LAK on r²SCAN geometries run on amorphous InGaZnO4, O atom (bonded to 3 In and 1 Ga; 3.29 Å from the defect) at interstitial H (charge -1; as H on metal; nearest metals Zn at 1.7 Å, In at 1.9 Å, Zn at 2.4 Å, In at 3.1 Å and Ga at 3.5 Å) (remark: such values missed their lab check; a learned potential made the glass; usually not the lowest form at this charge; the sign means little, as η is near 1) finished: C_Q (e²qQ/h) of ¹⁷O = 2.14 MHz